DFT results

rVV10 predicts that SnWS2Se2 (P3m1) has a formation enthalpy of -0.31 eV atom⁻¹.